Computed values

Q: What does DFT (r2SCAN) give for VRh3Pt2 (space group Cmmm)?
A: The mean interband ε2 from 800 to 2500 nm is 90.

Task: estimate the DFT (r2SCAN) result for Pd6Ag5Sb (space group Immm).
Answer: mean interband ε2 from 800 to 2500 nm 36

Task: estimate the DFT (r2SCAN) result for tetragonal Ag₄Au₄Ga (space group #139).
Answer: mean interband ε2 from 800 to 2500 nm 42

Task: estimate the DFT (r2SCAN) result for orthorhombic TiPd₄Pt₃ (space group #71).
Answer: mean interband ε2 from 800 to 2500 nm 65

Q: What does DFT (r2SCAN) give for orthorhombic Ti₂Cu₃Al₃ (space group #47)?
A: The mean interband ε2 from 800 to 2500 nm is 34.

Q: What does r²SCAN+rVV10 give for orthorhombic Y₄InTe₂ (space group #63)?
A: The mean interband ε2 from 800 to 2500 nm is 21.

Task: estimate the DFT (r2SCAN) result for tetragonal Ca₂AuZn₃Ge₄ (space group #115).
Answer: mean interband ε2 from 800 to 2500 nm 29

Q: What does r²SCAN+rVV10 give for monoclinic Y₄PtAuSe₂ (space group #10)?
A: The mean interband ε2 from 800 to 2500 nm is 19.

Q: What does DFT (r2SCAN) give for tetragonal MgIr₄Al₃ (space group #123)?
A: The mean interband ε2 from 800 to 2500 nm is 12.

Q: What does DFT (r2SCAN) give for orthorhombic La₃Ir₂Pd₂Si₄ (space group #71)?
A: The mean interband ε2 from 800 to 2500 nm is 27.

Q: What does DFT (r2SCAN) give for Ag5Au4Zn2 (space group P2/m)?
A: The mean interband ε2 from 800 to 2500 nm is 42.

Task: estimate the DFT (r2SCAN) result for ScZr2TaC4 (space group P2/m).
Answer: mean interband ε2 from 800 to 2500 nm 24

Q: What does DFT (r2SCAN) give for tetragonal SrMg₂Cu₂ (space group #139)?
A: The mean interband ε2 from 800 to 2500 nm is 35.

Q: What does DFT (r2SCAN) give for orthorhombic W₂MoMnB₄ (space group #25)?
A: The mean interband ε2 from 800 to 2500 nm is 44.

Task: estimate the DFT (r2SCAN) result for rhombohedral Sr₃Pt₇Au₂ (space group #166).
Answer: mean interband ε2 from 800 to 2500 nm 33

Q: What does DFT (r2SCAN) give for SrAcPt2 (space group Amm2)?
A: The mean interband ε2 from 800 to 2500 nm is 13.